DFT results

Calculations on an O atom (bonded to 1 In, 1 Ga and 1 Zn at 1.78 to 2.11 Å) in amorphous InGaZnO4 (cooled at 3 K/ps) (defect-free, quenched sample 8) with r2SCAN (remark: such values missed their lab check; a learned potential made the glass) yield a nuclear quadrupole coupling constant C_Q of ¹⁷O of -4.71 MHz and an asymmetry parameter of the nuclear quadrupole interaction of 0.69. With r2SCAN+rVV10, we obtain for a Cl atom (in C2H5Cl3Mo; bonded to Mo; one of 2 alike) of the adsorbed product of the step O-MoCl4* + BEt3 → O-MoEtCl3* + BEt2Cl (earlier: MoCl5 binds at O-H and loses Cl as HCl) on (101) surface of α-cristobalite SiO$_{2}$ with a single-silanol density of 4.9 nm⁻² (surface concentration Γ = 0.61 nm⁻²) (remark: the product may have lower forms) a chlorine–molybdenum bond length of 2.31 angstrom and a vertical position with respect to the top non-H surface atom prior to adsorption of 1.9 angstrom.